Computed values

We ran optB86b-vdW on monolayer HfSSe on monolayer HfS₂, Se-Hf-S from the bottom, in AbC CbA stacking (stacking listed bottom to top, anions in uppercase, layers strained to a common in-plane lattice constant) (remark: not checked against measurements; sensitive to the choice of valence shells) and found that its E_tot − E_tot(AbC AcB stacking) is 64.46 meV per unit cell and its d_int (distance between the layers' facing atomic planes) is 3.566 Å.